At the PBE+D3(BJ) level, an isolated sheet of indium(II) telluride shows a VBM depth below vacuum of 5.07 eV. At the GGA-PBE level, an isolated sheet of tungsten(IV) sulfide (strained -1.5% along both in-plane axes) shows a VBM depth below vacuum of 5.53 eV. At the GGA-PBEsol level, an isolated sheet of moly disulfide (uniaxial strain of +1.5% parallel to the shortest primitive vector) shows a VBM depth below vacuum of 5.85 eV. According to PBE0@PBE, an isolated sheet of WMoS4 (in the unit cell of WMoSe4) has a VBM depth below vacuum of 6.15 eV. According to r²SCAN, an isolated sheet of MoSSe (remark: doubtful) has a VBM depth below vacuum of 6.20 eV. According to GGA-PBEsol, an isolated sheet of SnPtSe4 has a VBM depth below vacuum of 5.44 eV. At the PBE+U level, a sheet of CdZnCl4 shows a VBM depth below vacuum of 7.79 eV. According to GGA-PBE, an isolated sheet of diantimony tritelluride has a VBM depth below vacuum of 5.02 eV. According to GGA-PBE, an isolated sheet of ZrSSe has a VBM depth below vacuum of 5.84 eV. According to HSE06@PBE, an isolated sheet of In3GaSe4 (strained +1% along both in-plane axes) has a VBM depth below vacuum of 6.32 eV. At the GGA-PBE level, a sheet of Bi2Sb4Se6Te3 shows a VBM depth below vacuum of 5.53 eV. At the r²SCAN level, an isolated sheet of Y2Ge2S5 shows a VBM depth below vacuum of 6.93 eV. At the PBE+D3(BJ) level, a sheet of CdO (-2.4% biaxial strain in its plane) shows a VBM depth below vacuum of 3.60 eV. According to GGA-PBEsol, an isolated sheet of HfSn2S5Se (strained -0.75% along both in-plane axes) (remark: doubtful) has a VBM depth below vacuum of 6.24 eV. According to GGA-PBEsol, an isolated sheet of molybdenum(IV) selenide (strained -1% along both in-plane axes) has a VBM depth below vacuum of 5.31 eV. According to r2SCAN+rVV10, an isolated sheet of GeSb2SeTe3 (uniaxial strain of +1% parallel to the shortest primitive vector) (remark: doubtful) has a VBM depth below vacuum of 6.04 eV.